First-principles data

HSE06 run on Cu4 Rh1 Ta1 [F-43m] (remark: without LO-TO splitting) finished: highest Γ-point phonon frequency = 385 cm⁻¹